{"compound": "Rb2PuAs2O6", "space_group": "C2/m", "method": "r2SCAN shifted to the HSE06 gap", "refractive index at 589 nm (at 4° from c)": 1.73, "refractive index at 589 nm (along b)": 1.92, "refractive index at 589 nm (nearly perpendicular to the bc plane)": 1.94}